Computed values

Task: estimate the DFT-PBE result for Ga3Ta in I4/mmm (constrained to the TaAl3 lattice).
Answer: electronic density of states near the Fermi level (within about 0.2 eV) 0.220 states/eV per atom and average band velocity magnitude at EF 3.628 10⁵ m/s

Q: What does DFT (r2SCAN) give for TiW3NbN5 in P3m1 (constrained to the NbW3CrN5 lattice)?
A: The electronic density of states near the Fermi level (within about 0.2 eV) is 0.424 states/eV per atom.

Q: What does HSE06@PBE give for Ag2TeO3 (silver tellurite) in C2/m (-2% [100] uniaxial strain)?
A: The calculated minimum direct band gap is 2.503 eV.

Task: estimate the SevenNet-0 (machine-learned potential) result for Ti2ZrSr3O9 in P-3m1.
Answer: bulk elastic modulus 158 GPa

Task: estimate the SevenNet-0 (machine-learned potential) result for Al2YLaO6 in R32.
Answer: lowest ω_opt(Γ) (< 0 if imaginary) -91.42 cm^-1

Task: estimate the DFT-PBEsol result for SnMg4GeSi2O12 in P1.
Answer: hole effective mass (harmonic mean over directions) 4.243 mₑ

Task: estimate the DFT-PBE result for Ni2MnCoFe4 in P4/mmm.
Answer: cell volume per atom 11.6 Å³ per atom

Q: What does LAK give for MoCo2 in Fd-3m (+1.5% uniaxial strain along [001])?
A: The net magnetization is 1.46 Bohr magnetons per atom.

Task: estimate the DFT-PBEsol result for Hg3S2Te in P3m1.
Answer: ρ 7.735 g/cc, mean nearest-neighbor separation 2.586 Å, a-axis lattice constant 4.304 Å, c-axis length 10.62 Å and ⟨d⟩ from the Hg site to its 4 NNs 2.648 Å

Q: What does DFT (LDA) give for Cd4SSe3 in P3m1 (remark: doubtful: it includes the strain energy of another functional's geometry)?
A: The E_f is -0.54 eV atom⁻¹.

Q: What does DFT-PBE give for a two-dimensional crystal of GaSbSeTe2 (remark: without LO-TO splitting)?
A: The highest phonon wavenumber at q = 0 (without LO–TO splitting) is 250 cm^-1.

Task: estimate the PET-OMat-S+D3(BJ) (machine-learned potential) result for Mg3SSe2 in P-6m2.
Answer: E_f -1.31 eV atom⁻¹

Task: estimate the DFT-PBEsol result for AgNi2Mn3P3 in Amm2 ((001) biaxial strain, ε = +0.8%).
Answer: electronic density of states near the Fermi level (within about 0.2 eV) 0.658 states/eV per atom, electron spin polarization in an energy window around EF -29.90 %, max. atomic spin moment ms 2.271 μB, elastic strain energy 0.867 meV per atom and mean in-plane stress σ∥ (positive = tensile) 1.617 GPa

Q: What does DFT-PBEsol give for Ba4Ti3O10 in Cmce (-1.5% uniaxial strain along [010])?
A: The elastic strain energy is 2.194 meV per atom and the uniaxial stress (tension positive) is -3.385 GPa.

Task: estimate the DFT-PBE result for Ba2Mn2Sb3Bi in I4mm.
Answer: a-axis lattice constant 4.491 Å, c-axis length 24.81 Å, ρ 6.362 g/cc, mean nearest-neighbor separation 3.071 Å, smallest first-neighbour distance of antimony 2.740 Å and longest Sb–neighbour distance in the first coordination sphere 3.596 Å

Task: estimate the PET-MAD-S 1.6 (machine-learned potential) result for MoW2VSi8 in P2/m.
Answer: Hill-averaged shear modulus GH 168.3 GPa, VRH Young's modulus 391.7 GPa, Hill-averaged Poisson ratio 0.164, longitudinal sound velocity vl (polycrystalline) 7.318 km s⁻¹, transverse wave speed cT in a polycrystalline solid 4.641 km s⁻¹ and Debye temperature from elastic constants 644.8 K

Q: What does RPBE+D3 give for K4BePAs in R3m (remark: doubtful)?
A: The hole effective mass (harmonic mean over directions) is 2.866 mₑ.

Task: estimate the DFT-PBE result for Al2PAs in R3m.
Answer: CBM effective mass 0.32 mₑ

Q: What does DFT-PBE give for GeSiN2O in Cc?
A: The lowest ω_opt(Γ) (< 0 if imaginary) is 162.8 cm^-1, the average ε∞ is 3.707 and the n_avg (long-wavelength limit, mean over directions) is 1.925.

Q: What does DFT-PBE give for In4AlAs5 in R3m?
A: The a-axis lattice constant is 4.312 Å, the c-axis length is 52.80 Å, the ρ is 5.044 g/cc and the mean nearest-neighbor separation is 2.614 Å.

Q: What does DFT-PBE give for TaNbN2 in P-6m2?
A: The electronic density of states near the Fermi level (within about 0.2 eV) is 0.188 states/eV per atom and the average band velocity magnitude at EF is 4.570 10⁵ m/s.

Q: What does WC give for ZrTa2HfSi4 in Pmm2?
A: The electronic density of states near the Fermi level (within about 0.2 eV) is 0.467 states/eV per atom.

Task: estimate the DFT-PBE result for a two-dimensional crystal of TiSSe (constrained to the SnSSe lattice).
Answer: mean nearest-neighbor separation 2.539 Å, geometric thickness (center to center of the outermost atoms) 2.688 Å and ⟨d⟩ from the Ti site to its 6 NNs 2.569 Å

Task: estimate the DFT-PBE result for SnGe3 in R3m (-1% [0001] uniaxial strain).
Answer: cell volume per atom 27.0 Å³ per atom

Q: What does DFT-PBEsol give for Zn5Mg3O8 in P3m1 (P3m1-ordered, unlike-pair fraction 25%)?
A: The E_f is -1.95 eV atom⁻¹.

Q: What does DFT-PBE give for Hf2SnGeO8 in Immm?
A: The calculated bandgap energy is 2.04 eV.

Task: estimate the DFT-PBEsol result for AlGaTi2 in Cmmm (remark: without LO-TO splitting).
Answer: highest phonon wavenumber at q = 0 (without LO–TO splitting) 346 cm^-1

Task: estimate the DFT (r2SCAN) result for rock salt potassium hydride.
Answer: low-frequency dielectric constant 7.1

Q: What does LAK give for Sc2RuBiO6 in R3?
A: The electronic density of states near the Fermi level (within about 0.2 eV) is 0.433 states/eV per atom, the electron spin polarization in an energy window around EF is -100 % and the max. atomic spin moment ms is 0.817 μB.

Task: estimate the DFT-PBEsol result for calcite-type zinc carbonate (-1.2% [0001] uniaxial strain).
Answer: calculated bandgap energy 3.65 eV

Q: What does revPBE give for CsCl-type MoTa ((111) biaxial strain, ε = +1%)?
A: The cell volume per atom is 17.2 Å³ per atom.

Task: estimate the rSCAN result for NbHf2Sc in Pmm2.
Answer: calculated bandgap energy 0.00 eV